{"formula": "Al4 Bi4 Sc1", "sg": "No. 6", "xc": "r²SCAN+rVV10", "formation energy [eV/atom]": -0.15}
{"formula": "Ca1 Po4 Y2", "sg": "No. 10", "xc": "r²SCAN+rVV10", "formation energy [eV/atom]": -1.42}
{"formula": "O1 Te1 Zn2", "sg": "No. 4", "xc": "r²SCAN+rVV10", "formation energy [eV/atom]": -1.02}
{"formula": "B3 Pd4 Zr3", "sg": "No. 150", "xc": "r²SCAN", "formation energy [eV/atom]": -0.71}
{"formula": "Co2 Cu1 Ge3", "sg": "No. 123", "xc": "r²SCAN", "formation energy [eV/atom]": 0.22}
{"formula": "F4 Hg1 Zn1", "sg": "No. 36", "xc": "r²SCAN", "formation energy [eV/atom]": -2.02}
{"formula": "Br8 Pm1 Ta1", "sg": "No. 13", "xc": "r²SCAN+rVV10", "formation energy [eV/atom]": -1.45}
{"formula": "HfWO5", "sg": "Cc", "xc": "r²SCAN+rVV10", "formation energy [eV/atom]": -2.90}